With r²SCAN, we obtain for a dilute Ag dopant in AlB2-type tantalum diboride (P6/mmm, no. 191) a solution energy of Ag of 2.60 eV, an E_sol(Ag) at the solubility limit of 2.60 eV and a lattice volume change per dissolved silver atom of 3.3 Å^3.